DFT (r2SCAN) predicts that Y4MgZn3 (Pmmm) has a mean Bader basin volume (Y) of 19.0 Å³, a mean Bader basin volume (Mg) of 21.9 Å³ and a mean Bader basin volume (Zn) of 30.8 Å³. r2SCAN+rVV10 predicts that Sc4SnBiTe2 (P2/m) has a mean Bader basin volume (Sc) of 12.6 Å³, a mean Bader basin volume (Sn) of 38.3 Å³, a mean Bader basin volume (Bi) of 39.5 Å³ and a mean Bader basin volume (Te) of 38.8 Å³. DFT (r2SCAN) gives Pd12Pt5Ag (C2/m) a mean Bader basin volume (Pd) of 14.5 Å³, a mean Bader basin volume (Pt) of 16.7 Å³ and a mean Bader basin volume (Ag) of 14.4 Å³. r2SCAN+rVV10 predicts that FHfKSe₂ (P2₁/m) has a mean Bader basin volume (K) of 20.5 Å³, a mean Bader basin volume (Hf) of 12.6 Å³, a mean Bader basin volume (Se) of 36.6 Å³ and a mean Bader basin volume (F) of 16.1 Å³. DFT (r2SCAN) predicts that As₃Cr₃Rb₂ (Amm2) has a mean Bader basin volume (Rb) of 30.7 Å³, a mean Bader basin volume (Cr) of 12.8 Å³ and a mean Bader basin volume (As) of 35.0 Å³. DFT (r2SCAN) predicts that O₁₂Ru₂Sr₆Zn (C2/m) has a mean Bader basin volume (Sr) of 16.5 Å³, a mean Bader basin volume (Zn) of 8.0 Å³, a mean Bader basin volume (Ru) of 9.4 Å³ and a mean Bader basin volume (O) of 13.7 Å³. DFT (r2SCAN) predicts that Hf₂MoSb (P4/mmm) has a mean Bader basin volume (Hf) of 15.7 Å³, a mean Bader basin volume (Mo) of 22.2 Å³ and a mean Bader basin volume (Sb) of 25.7 Å³. DFT (r2SCAN) gives Ba₂GeMg₄Si₃ (P4̄m2) a mean Bader basin volume (Ba) of 27.9 Å³, a mean Bader basin volume (Mg) of 7.3 Å³, a mean Bader basin volume (Ge) of 33.9 Å³ and a mean Bader basin volume (Si) of 41.6 Å³.